DFT results

Cd2Hg2SSeTe2 (Cmm2) by revTPSS → calculated VBM–CBM gap 0.00 eV